We ran r2SCAN+rVV10 on the reaction Al-N + CH3OH → Al-OCH3 + H-N of one molecule with one Al-N bond in a-AlN (at one 1.86 Å bond picked for a low transition state, with the attacked Al bonded to 4 N, and the leaving N to 4 Al at angles of 86°, 107° and 162° to the bond, in the product) (remark: a learned potential made the glass; other bonds change too; the molecule falls apart with no barrier; the attacked bond doesn't fully break) and found that its distance from the attacked Al to the leaving N is 2.08 Å, its distance from the attacked Al to the molecule's O is 2.00 Å, its distance from the molecule's O to the transferred H is 2.43 Å and its distance from the leaving N to the transferred H is 1.04 Å.